{"formula": "As1 Bi1 Ca2 Rb2", "sg": "No. 99", "xc": "r2SCAN+rVV10", "electron band mass [m_0]": 0.22}